First-principles data

(110)Si/SiO$_2$ structure, Si atom (bonded to 1 F at 1.57 Å and 3 O at 1.58 to 1.61 Å; bonded to the added F; 4.3 Å into the amorphous SiO2 from the interface) at a Si dangling bond (backed by three O) with added F (charge 0; 4.6 Å into the amorphous SiO2 from the interface) in a stack
functional: PBEsol ΔSCF on HSE06 geometries
remark: atoms' shifts narrowly missed their lab check; one small model of the interface; the frozen core made Si's shifts 12% too large in test molecules
Si 2p BE shift vs. the same atom without the defect: 0.84 eV
Si 2p core-level shift in the initial-state approximation, with respect to the same atom in the absence of the defect: 0.64 eV
ΔE$_B$^final(Si 2p), screening term only, vs. the same atom without the defect: 0.20 eV

HfO$_2$/SiO$_2$/Si(001), Si atom (bonded to 3 O at 1.61 to 1.62 Å and 1 Si at 2.35 Å; bonded to the added O; 0.1 Å into the Si from the Si/SiO2 interface at the channel's upper face) at interstitial O (charge 0; 1.4 Å into the amorphous SiO2 from the Si/SiO2 interface at the channel's upper face) in a stack
functional: PBEsol ΔSCF on HSE06 geometries
remark: atoms' shifts narrowly missed their lab check; one small model of the interface; atoms move off their sites; the frozen core made Si's shifts 12% too large in test molecules
Si 2p BE shift vs. the same atom without the defect: 0.41 eV
Si 2p core-level shift in the initial-state approximation, with respect to the same atom in the absence of the defect: -0.11 eV
ΔE$_B$^final(Si 2p), screening term only, vs. the same atom without the defect: 0.52 eV

(001)Si/Si$_3$N$_4$ structure, Si atom (bonded to 1 F at 1.65 Å, 1 N at 1.76 Å and 2 Si at 2.35 to 2.42 Å; bonded to the added F; 1.1 Å into the Si from the interface) at an N vacancy with added 2 F (charge +1; 0.2 Å into the Si from the interface) in a stack
functional: HSE06 ΔSCF
remark: atoms' shifts narrowly missed their lab check; one small model of the interface; the frozen core made Si's shifts 12% too large in test molecules
Si 2p BE shift vs. the same atom without the defect: 0.67 eV

nitrided 4H-SiC(11$\bar{2}$0)/SiO$_2$ stack, Si atom (bonded to 1 H at 1.48 Å, 1 N at 1.77 Å and 2 C at 1.91 to 1.92 Å; 3.4 Å from the defect's centre; 0.7 Å into the 4H-SiC from the interface) at interstitial H (charge +1; at the interface) in a stack
functional: PBEsol ΔSCF on HSE06 geometries
remark: atoms' shifts narrowly missed their lab check; one small model of the interface; the frozen core made Si's shifts 12% too large in test molecules
Si 2p core-level shift relative to the mean binding energy inside defect-free 4H-SiC: 0.89 eV
Si 2p binding energy shift due to initial-state effects, relative to the line averaged over the 4H-SiC interior before the defect is introduced: 0.59 eV
final-state (FS) part of the silicon 2p photoemission line shift from the interior average of the 4H-SiC in the absence of the defect: 0.30 eV

SiO$_2$/GaN(1$\bar{1}$00), Si atom (bonded to 3 O at 1.65 to 1.67 Å and 1 Si at 2.44 Å; 1.3 Å from the defect's centre; 5.7 Å into the amorphous SiO2 from the interface) at an O vacancy (charge 0; 5.5 Å into the amorphous SiO2 from the interface) in a stack
functional: r2SCAN ΔSCF on HSE06 geometries
remark: atoms' shifts narrowly missed their lab check; one small model of the interface; the frozen core made Si's shifts 12% too large in test molecules
Si 2p chemical shift from the average binding energy in the bulk-like region of the amorphous SiO$_2$ in the absence of the defect: -0.18 eV

4H-CSi [P6$_3$mc], V$_\text{C}$-Sc$_\text{Si}$ associate, 4H polytype, charge +1, on the C site with 4 Si at 1.88 to 1.90 Å and the Si site with 4 C at 1.88 to 1.89 Å, atom: Si with 3 C at 1.83 to 1.86 Å, 2.0 Å from the defect
functional: HSE06 ΔSCF on r2SCAN geometries
remark: such values missed their lab check; the frozen core may make Si's shifts 10 to 20% too large
Si 2p XPS chemical shift vs. the equivalent site in the defect-free crystal: 0.67 eV
Si 2p BE shift referenced to the mean over Si sites in the pristine host: 0.65 eV

amorphous SiO2 on rutile SnO2(101), Si atom (bonded to 4 O at 1.60 to 1.63 Å; 5.5 Å into the amorphous SiO2 from the interface) in a stack
functional: PBEsol ΔSCF on HSE06 geometries
remark: atoms' shifts narrowly missed their lab check; one small model of the interface; the frozen core made Si's shifts 12% too large in test molecules
Si 2p core-level shift with respect to the mean binding energy in the a-SiO$_2$ interior: 0.10 eV
initial-state (IS) term of the Si 2p core-level shift (CLS) with the mean line inside the amorphous SiO$_2$ taken as zero: 0.12 eV
final-state part of the Si 2p CLS (vs. a-SiO$_2$ interior mean): -0.02 eV

Si4O5N2 on Si(001), Si atom (bonded to 2 O at 1.62 to 1.67 Å and 1 N at 1.75 Å; 1.4 Å from the defect's centre; 3.4 Å into the amorphous Si4O5N2 from the interface) at an O vacancy (charge 0; 4.7 Å into the amorphous Si4O5N2 from the interface) in a stack
functional: HSE06 ΔSCF
remark: atoms' shifts narrowly missed their lab check; one small model of the interface; the frozen core made Si's shifts 12% too large in test molecules
Si 2p BE shift vs. the same atom without the defect: -0.80 eV

(001)Si/Si$_2$N$_2$O structure, Si atom (bonded to 1 H at 1.47 Å, 1 O at 1.66 Å and 2 N at 1.70 to 1.71 Å; 2.1 Å from the defect's centre; 3.5 Å into the amorphous Si2N2O from the interface) at an N vacancy (charge 0; spin moment 1 μB; 2.7 Å into the amorphous Si2N2O from the interface) in a stack
functional: HSE06 ΔSCF
remark: atoms' shifts narrowly missed their lab check; one small model of the interface; the mean of any spin-split line; atoms move off their sites; the frozen core made Si's shifts 12% too large in test molecules; includes this model's interface dipole
silicon 2p core-electron binding energy relative to its average inside the Si with the defect absent: 2.44 eV

simulation model 2 of a non-crystalline SiO$_2$ layer over non-crystalline InGaZnO$_4$, Si atom (bonded to 1 F at 1.58 Å and 3 O at 1.62 to 1.64 Å; bonded to the added F; 0.9 Å into the amorphous SiO2 from the interface) at an O vacancy with added 2 F (charge 0; at the interface) in a stack
functional: r2SCAN ΔSCF on HSE06 geometries
remark: atoms' shifts narrowly missed their lab check; one small model of the interface; the frozen core made Si's shifts 12% too large in test molecules
Si 2p chemical shift from the average binding energy in the bulk-like region of the amorphous SiO$_2$ in the absence of the defect: 0.36 eV

corundum (Al$_2$O$_3$), Si$_\text{Al}$-Hf$_\text{Al}$ associate, charge 0, atom: Si with 3 O at 1.72 Å, part of the defect
functional: HSE06 ΔSCF on r2SCAN geometries
remark: such values missed their lab check; the frozen core may make Si's shifts 10 to 20% too large
ΔE$_B$(Si 2p) relative to Si_Al (q = +1): -3.00 eV

cubic InP [F$\bar{4}$3m], Si$_\text{In}$-O$_\text{P}$ associate, charge 0, atom: Si with 1 O at 1.62 Å and 3 P at 2.28 to 2.37 Å, part of the defect
functional: PBEsol ΔSCF on r2SCAN geometries
remark: such values missed their lab check; one k-point can split like atoms by about 0.3 eV; the frozen core may make Si's shifts 10 to 20% too large
ΔE$_B$(Si 2p) relative to Si_In (q = +1): -0.27 eV

a-SiO$_2$ on monolayer MoS$_2$, Si atom (bonded to 3 O at 1.59 to 1.60 Å and 1 S at 2.33 Å; 2.6 Å from the defect's centre; 1.4 Å into the amorphous SiO2 from the interface) at an O vacancy (charge +2; 1.8 Å into the amorphous SiO2 from the interface) in a stack
functional: PBEsol ΔSCF on HSE06+D3(BJ) geometries
remark: atoms' shifts narrowly missed their lab check; one small model of the interface; includes a wider rearrangement of the stack; the frozen core made Si's shifts 12% too large in test molecules
Si 2p BE shift vs. the same atom without the defect: 0.87 eV
Si 2p core-level shift in the initial-state approximation, with respect to the same atom in the absence of the defect: 1.85 eV
ΔE$_B$^final(Si 2p), screening term only, vs. the same atom without the defect: -0.98 eV

N$_2$OSi$_2$ [Cmc2$_1$], N$_\text{O}$-C$_\text{N}$ associate, charge +2, atom: Si with 3 N at 1.65 to 1.76 Å and 1 C at 1.80 Å, 1.8 Å from the defect
functional: HSE06 ΔSCF on r2SCAN geometries
remark: such values missed their lab check; the frozen core may make Si's shifts 10 to 20% too large
Si 2p binding energy shift with respect to the pristine bulk: 1.18 eV

HfO$_2$/SiO$_2$ on Si$_{0.75}$Ge$_{0.25}$(001) pseudomorphically strained to Si, Si atom (bonded to 3 Si at 2.36 to 2.38 Å and 1 Ge at 2.42 Å; 5.6 Å from the defect's centre; 1.7 Å into the Si0.75Ge0.25 from the Si0.75Ge0.25/SiO2 interface at the channel's upper face) at interstitial H (charge 0; spin moment 1 μB; 1.4 Å into the amorphous SiO2 from the Si0.75Ge0.25/SiO2 interface at the channel's upper face) in a stack
functional: HSE06 ΔSCF
remark: atoms' shifts narrowly missed their lab check; one small model of the interface; the alloy is an ordered stand-in; the mean of any spin-split line; the frozen core made Si's shifts 12% too large in test molecules
Si 2p BE shift vs. the same atom without the defect: -0.01 eV

non-crystalline Al$_2$O$_3$ layer over a non-crystalline SiO$_2$ underlayer, Si atom (bonded to 4 O at 1.58 to 1.65 Å; 3.1 Å from the defect's centre; 6.1 Å into the amorphous SiO2 from the other interface) at an O vacancy (charge +2; 4.8 Å into the amorphous SiO2 from the interface) in a stack
functional: HSE06 ΔSCF
remark: atoms' shifts narrowly missed their lab check; one small model of the interface; atoms move off their sites; the frozen core made Si's shifts 12% too large in test molecules
Si 2p chemical shift from the average binding energy in the bulk-like region of the amorphous SiO$_2$ in the absence of the defect: 1.05 eV

cubic O$_3$Y$_2$, Si$_\text{Y}$-Si$_\text{Y}$ associate, charge +2, on the Y site with 6 O at 2.25 to 2.33 Å, atom: Si with 4 O at 1.66 to 1.69 Å, part of the defect
functional: HSE06 ΔSCF on r2SCAN geometries
remark: such values missed their lab check; the frozen core may make Si's shifts 10 to 20% too large
ΔE$_B$(Si 2p) relative to Si_Y (q = +1): 0.00 eV

HfO$_2$/SiO$_2$ (both amorphous) between (001)-oriented TiN electrodes with O added at an areal density of 1.7 nm⁻², Si atom (bonded to 3 O at 1.61 to 1.67 Å and 1 Si at 2.41 Å; 1.5 Å from the defect's centre; 4.2 Å into the amorphous SiO2 from the electrode's outer plane) at an O vacancy (4.1 Å into the amorphous SiO2 from the electrode's outer plane) in a stack
functional: PBEsol ΔSCF on r2SCAN geometries
remark: atoms' shifts narrowly missed their lab check; one small model of the interface; the stack has a lower, rebuilt form; the shift's zero is unsure by a few tenths of an eV; the frozen core made Si's shifts 12% too large in test molecules
ΔBE(Si 2p) vs. the defect-free a-SiO$_2$ average at 3–5.5 Å from the metal: -0.16 eV
Si 2p binding energy shift due to initial-state effects, taking as reference the mean line 3 to 5.5 Å from the metal in the defect-free amorphous SiO$_2$ layer: 0.11 eV
core-hole screening contribution to the Si 2p binding energy shift, referenced to the average over sites 3–5.5 Å from the metal in defect-free a-SiO$_2$: -0.27 eV

monoclinic HfO2(001) on amorphous SiO2, Si atom (bonded to 1 H at 1.50 Å and 3 O at 1.61 to 1.63 Å; bonded to the added H; 1.1 Å into the amorphous SiO2 from the interface) at interstitial H (charge -1; 0.5 Å into the amorphous SiO2 from the interface) in a stack
functional: HSE06 ΔSCF
remark: atoms' shifts narrowly missed their lab check; one small model of the interface; the frozen core made Si's shifts 12% too large in test molecules
Si 2p chemical shift from the average binding energy in the bulk-like region of the amorphous SiO$_2$ in the absence of the defect: -0.97 eV

zinc-blende GeSi [F$\bar{4}$3m], Pt$_\text{Si}$, an ordered alloy, charge -2, atom: Si with 4 Ge at 2.34 to 2.40 Å, 4.0 Å from the defect
functional: HSE06 ΔSCF on r2SCAN geometries
remark: such values missed their lab check; metastable, as the same atoms form a lower defect; the ground state's spin is unsure; one k-point can split like atoms by about 0.3 eV; the frozen core may make Si's shifts 10 to 20% too large
Si 2p binding energy shift with respect to the pristine bulk: -0.70 eV